formula & case & theory & remark & ΔE vs. bulk m-phase (P21/c) and free H₂O at 0 K [meV per cation] & energy of the parent bulk crystal relative to the bulk monoclinic (P21/c) phase [meV per cation] \\
\hline
free-standing (001) slab of antipolar orthorhombic (Pbca) HfO₂ with 6 cation layers & orientation given for a 10.0 × 5.2 × 5.0 Å bulk cell, each surface carrying 5 adsorbed H₂O per 52 Å² & r2SCAN+rVV10 & not checked against measurements & -25.3 & 24.0 \\